Compound, System, Method, Remark, Al–I bond length in the adsorbate [Å]
AlI3 adsorbed on Al-terminated Al3Ti(110) precovered with 15.0 F per nm², surface cell area 1.4 nm², rev-vdW-DF2, the surface itself rearranges; it may split as it lands; the layer has a lower arrangement that the search missed; may include a further rebuilding of the surface, 2.52